Calculated properties

formula; symmetry; method; ΔEf [eV/atom]
Fe2VS4; Cm; MACE-MPA-0 (machine-learned potential); -0.6